Task: estimate the PBE result for SrMnCr₂S₆ [C2/m, #12].
Answer: density 3.39 g/cm^3, energy relative to competing phases -15 meV atom⁻¹ and cohesive energy 4.20 eV per atom

Q: What does r2SCAN give for NaMn$_2$F$_5$ [P$\bar{1}$]?
A: The density is 3.67 g/cm^3, the energy relative to competing phases is 21 meV atom⁻¹ and the cohesive energy is 4.39 eV per atom.